{"compound": "perovskite-type RbNbO3", "space_group": "Amm2", "system": "neutral Rb vacancy, 30-atom supercell", "method": "GGA-PBEsol", "remark": "doubtful", "net spin moment of the cell [μB]": 0.251, "largest spin moment on one atom [μB]": 0.023}
{"compound": "SnGe2SeTe2", "space_group": "P3m1", "system": "neutral Sn vacancy, 24-atom cell, from the pure elements", "method": "rSCAN", "remark": "doubtful: it includes the strain energy of another functional's geometry", "defect formation energy [eV]": 0.19}